DFT results

Compound & Symmetry & Theory & Result \\
\hline
VFe6Si & #123 & DFT-r2SCAN & avg. Bader charge (V) 0.92 e; avg. Bader charge (Fe) -0.11 e; avg. Bader charge (Si) -0.26 e \\
Be(NH3)2Cl2 & P21/c & r²SCAN+rVV10 & avg. Bader charge (Be) 1.73 e; avg. Bader charge (N) -1.34 e; avg. Bader charge (H) 0.44 e; avg. Bader charge (Cl) -0.83 e \\
ThCr2Si2-type TlCo2S2 & #139 & DFT-r2SCAN & avg. Bader charge (Tl) 0.63 e; avg. Bader charge (Co) 0.66 e; avg. Bader charge (S) -0.98 e \\
Ba2Pd4Ge3Sb & #115 & DFT-r2SCAN & avg. Bader charge (Ba) 1.28 e; avg. Bader charge (Pd) -0.61 e; avg. Bader charge (Ge) -0.03 e; avg. Bader charge (Sb) -0.04 e \\
Cs2Li2NpSe4 & #12 & r²SCAN+rVV10 & avg. Bader charge (Cs) 0.78 e; avg. Bader charge (Li) 0.87 e; avg. Bader charge (Np) 1.92 e; avg. Bader charge (Se) -1.30 e \\
Mg3P2 & #137 & DFT-r2SCAN & avg. Bader charge (Mg) 1.62 e; avg. Bader charge (P) -2.43 e \\
V4PdPt5 & #123 & DFT-r2SCAN & avg. Bader charge (V) 1.15 e; avg. Bader charge (Pd) 0.03 e; avg. Bader charge (Pt) -0.93 e \\
VMo15 & #65 & DFT-r2SCAN & avg. Bader charge (V) 0.77 e; avg. Bader charge (Mo) -0.05 e \\
CsSnSe3 & #2 & r²SCAN+rVV10 & avg. Bader charge (Cs) 0.81 e; avg. Bader charge (Sn) 1.32 e; avg. Bader charge (Se) -0.71 e \\
TiMnRhAl & I-4m2 & DFT-r2SCAN & avg. Bader charge (Ti) 1.33 e; avg. Bader charge (Mn) -0.14 e; avg. Bader charge (Rh) -2.39 e; avg. Bader charge (Al) 1.21 e \\
SrCeI4 & #15 & r²SCAN+U & avg. Bader charge (Sr) 1.58 e; avg. Bader charge (Ce) 1.42 e; avg. Bader charge (I) -0.75 e \\
Ta4NiAl & P4/mcc & DFT-r2SCAN & avg. Bader charge (Ta) 0.47 e; avg. Bader charge (Ni) -1.41 e \\
Ca3Ni6P5 & #59 & DFT-r2SCAN & avg. Bader charge (Ca) 1.37 e; avg. Bader charge (Ni) 0.00 e; avg. Bader charge (P) -0.83 e \\
Ag5Au2Al & #55 & DFT-r2SCAN & avg. Bader charge (Ag) 0.02 e; avg. Bader charge (Au) -0.79 e; avg. Bader charge (Al) 1.48 e \\
Y5ScAl4 & P4/mmm & DFT-r2SCAN & avg. Bader charge (Y) 1.21 e; avg. Bader charge (Al) -1.46 e \\
La2Cu2In & #127 & DFT-r2SCAN & avg. Bader charge (La) 1.32 e; avg. Bader charge (Cu) -0.92 e; avg. Bader charge (In) -0.80 e \\
UFeAs2 & #129 & DFT-r2SCAN & avg. Bader charge (U) 1.55 e; avg. Bader charge (Fe) 0.31 e; avg. Bader charge (As) -0.93 e \\
Co3Pt5 & Cmmm & DFT-r2SCAN & avg. Bader charge (Co) 0.66 e; avg. Bader charge (Pt) -0.40 e \\
Y3MnIn3Ge2 & #189 & DFT-r2SCAN & avg. Bader charge (Y) 1.57 e; avg. Bader charge (Mn) -0.25 e; avg. Bader charge (In) -0.44 e; avg. Bader charge (Ge) -1.58 e \\
ScZnGa6 & #65 & DFT-r2SCAN & avg. Bader charge (Sc) 1.43 e; avg. Bader charge (Zn) -0.08 e; avg. Bader charge (Ga) -0.23 e \\
Mn2InO5 & Pbam & r²SCAN+U & avg. Bader charge (Mn) 1.93 e; avg. Bader charge (In) 2.01 e; avg. Bader charge (O) -1.17 e \\
K4MgZnSn2 & #12 & DFT-r2SCAN & avg. Bader charge (K) 0.73 e; avg. Bader charge (Mg) 1.13 e; avg. Bader charge (Zn) -0.45 e; avg. Bader charge (Sn) -1.79 e \\
ScMn10Si2 & #63 & DFT-r2SCAN & avg. Bader charge (Sc) 1.56 e; avg. Bader charge (Mn) 0.03 e; avg. Bader charge (Si) -0.94 e \\
Y4CO & #10 & r²SCAN+rVV10 & avg. Bader charge (Y) 1.07 e; avg. Bader charge (C) -2.46 e; avg. Bader charge (O) -1.57 e \\